Simulation summary

CdAl2SiN4 in I-42m, at 10 GPa by DFT (r2SCAN) → lowest ω_opt(Γ) (< 0 if imaginary) 188.5 1/cm
BaLaS2F in #129, +1% (100) biaxial strain by DFT (r2SCAN) → lowest ω_opt(Γ) (< 0 if imaginary) 14.87 1/cm
LiCd2GaTe4 in I-42m, at 6 GPa by DFT (PBEsol) → lowest ω_opt(Γ) (< 0 if imaginary) 14.16 1/cm, mean clamped-ion dielectric constant 8.180, directionally averaged long-wavelength refractive index 2.860
Sr-Ti-Pt-Ga compound SrTiPt2Ga in #119 by PET-OMAD-S (machine-learned potential) → lowest ω_opt(Γ) (< 0 if imaginary) 93.40 1/cm
Sn6SiC in #156 by PET-OMAD-S (machine-learned potential) → lowest ω_opt(Γ) (< 0 if imaginary) 18.96 1/cm
radium strontium hafnium oxide Ra2SrHf2O7 in #139, cell parameters taken from Ba2SrHf2O7 by DFT (r2SCAN) → lowest ω_opt(Γ) (< 0 if imaginary) 43.80 1/cm
cesium iridium selenide CsIrSe2 in #166 by DFT (PBEsol) → lowest ω_opt(Γ) (< 0 if imaginary) 59.87 1/cm
Ti-Ni-Ag compound Ti3Ni2Ag3 in #189 by EAM (force field) → lowest ω_opt(Γ) (< 0 if imaginary) 58.49 1/cm